Computed values

SrGd2HfO6 (Cmc21), (100) surface; DFT (r2SCAN); γ_surf 0.74 J m⁻²
MgBeSn2P4(123) surface (I-4, #82); DFT (r2SCAN) (remark: may be polar); γ_surf 0.98 J m⁻²
2H-WSeS(10-15) surface (P63mc, #186); r²SCAN+rVV10 (remark: may be polar); γ_surf 1.17 J m⁻²
Li2GeOSe2(510) surface (Cmc21, #36); DFT (r2SCAN); γ_surf 0.13 J m⁻²
Ba3Pt7Au8(130) surface (Cmmm, #65); DFT (r2SCAN); γ_surf 1.18 J m⁻²
BaSi2O5(10-10) surface (P3121, #152); DFT (r2SCAN); γ_surf 0.62 J m⁻²
NiAlSi(331) surface (F-43m, #216), nonmagnetic calculation; DFT (r2SCAN); γ_surf 1.81 J m⁻²
Sr2SnSe4 (Ama2), (010) surface; r²SCAN+rVV10; γ_surf 0.52 J m⁻²
BaBeH2F2(210) surface (Pnma, #62); DFT (r2SCAN); γ_surf 0.42 J m⁻²
Ba2GaNbO6(10-13) surface (P63/mmc, #194); DFT (r2SCAN); γ_surf 1.22 J m⁻²
SmMgCu (P-62m), (21-31) surface; DFT (r2SCAN); γ_surf 1.11 J m⁻²
YNi2 (P6/mmm), (10-11) surface; DFT (r2SCAN); γ_surf 1.45 J m⁻²
NbMoNi6 (P-6m2), (0001) surface, no spin; DFT (r2SCAN); γ_surf 2.30 J m⁻²
Ti15Sn4OsO40(110) surface (P-1, #2); DFT (r2SCAN); γ_surf 1.08 J m⁻²
Fe3Al3Si2(10-1) surface (P1, #1); DFT (r2SCAN); γ_surf 1.78 J m⁻²
Li3Y7Ge2S8 (P1), (1-20) surface; DFT (r2SCAN); γ_surf 0.60 J m⁻²
WO3 (I-42d), (101) surface; DFT (r2SCAN); γ_surf 0.65 J m⁻²
Si15C17 (P-42m), (201) surface; DFT (r2SCAN) (remark: may be polar); γ_surf 3.12 J m⁻²
Mg2Cd2OF6 (Fd-3m), (110) surface; r²SCAN+rVV10; γ_surf 1.10 J m⁻²
K4BaO(CN2)2(010) surface (C2/m, #12); DFT (r2SCAN); γ_surf 0.25 J m⁻²
Ba3AgRu2O9(10-12) surface (P63/mmc, #194); DFT (r2SCAN); γ_surf 0.67 J m⁻²
Ba3SrRu2O9(11-20) surface (P63/mmc, #194); DFT (r2SCAN); γ_surf 0.94 J m⁻²
Li2CuSbS4 (I-42m), (101) surface; DFT (r2SCAN) (remark: may be polar); γ_surf 0.54 J m⁻²
Ti2Fe3Zn (P-3m1), (11-22) surface; DFT (r2SCAN); γ_surf 2.09 J m⁻²
WAlGe(11-20) surface (P3212, #153); DFT (r2SCAN); γ_surf 2.08 J m⁻²
β-FeMoO4(001) surface; r²SCAN+U+rVV10; γ_surf 0.57 J m⁻²
HfTa2ON4(100) surface (Cmcm, #63); DFT (r2SCAN); γ_surf 1.44 J m⁻²
Ca26ThC27Se9(11-21) surface (P3m1, #156); DFT (r2SCAN); γ_surf 0.86 J m⁻²
TaOBr3(20-1) surface (C2/m, #12); r²SCAN+rVV10; γ_surf 0.12 J m⁻²
VMoN3 (Cmcm), (010) surface; DFT (r2SCAN); γ_surf 1.15 J m⁻²
Ba4V2O8Te (Cc), (10-1) surface; DFT (r2SCAN); γ_surf 0.49 J m⁻²
Ge4Te3Se(11-20) surface (R3m, #160); r²SCAN+rVV10; γ_surf 0.44 J m⁻²